DFT results

When the gas-phase dissociation Ge(NMe2)2 → Ge(NMe2) + NMe2 is calculated with ωB97M-V//ωB97X-D3(BJ) (remark: not checked against measurements), the BDE at 0 K is 2.87 eV. We ran RPBE//rev-vdW-DF2 on the hydrogen adatom on γ-phase TiAl(110) with Al as the outermost layer (remark: the same calculation in rev-vdW-DF2 missed its lab check) and found that its ΔEf (vs. H₂(g)) is -0.40 eV. When thermal CoSi₂ ALD on Si-terminated CoSi₂(111) with the β-diketonate precursor Co(acac)3 pulsed before the co-reactant SiH₃Cl (doses: 10 Pa for 2 s then 100 Pa for 10 s, with 5 s purges, acac: acetylacetonate) is calculated with a mean-field microkinetic model on RPBE//rev-vdW-DF2 (worse than guessing on published processes) (remark: this model missed its lab check; growth from the precursor alone may be false; the model has no sink for the precursor's carbon, so any that stays limits growth; no growth of CoSi2; that may be false, as this functional puts deposition too far uphill; not yet steady), the net Co loading per cycle at T = 300 °C is 0.00 atoms/nm² and the net Si loading per cycle at T = 300 °C is 0.029 atoms/nm². When perovskite BaSnO3 ((111) film at -2% biaxial strain, space group C2/c, pseudocubic axes a ≤ b ≤ c) is calculated with DFT (PBEsol) (remark: not checked against measurements; its symmetry isn't settled), the a-axis length is 4.084 Å, the cell parameter along the b axis is 4.084 Å, the lattice parameter c is 4.094 Å, the unit-cell volume per formula unit (V/Z) is 68.24 Å^3, the average cation–anion–cation bond angle between linked octahedra is 172.9 ° and the largest departure of a unit-cell angle from 90° is 1.4 °.